Computed values

With rev-vdW-DF2//r2SCAN+rVV10, we obtain for GeCl4 adsorbed on dried amorphous SiO₂ with 1.4 × 10¹⁴ free OH/cm² and strained, exposed surface Si (in-plane cell area 1.45 nm²) (remark: not checked against measurements; one patch of a glass that a learned potential made; the slab has a lower form) a molecular adsorption energy (negative if bound) of -0.49 eV.